Simulation summary

1. gaseous InMeF2⁻, doublet, anion of: difluoro(methyl)indium: ωB97X-D3(BJ) In-C distance 2.212 Å, In-F distance (center to ligand) 2.049 Å, C-In-F angle 106 degrees, F-In-F angle 103 degrees
2. monoclinic Ga2O3, Cu_i, charge state +1, free-carrier scattering neglected, directionally averaged: HSE06 (partly with r2SCAN force constants) + T-matrix and Boltzmann transport (remark: the same calculation in r2SCAN missed its lab check on dopants that give free carriers; the defect's scattering is probably a little low) threshold defect concentration (lowering the lattice thermal conductivity at 300 K by 10%) 5.7e+19 cm⁻³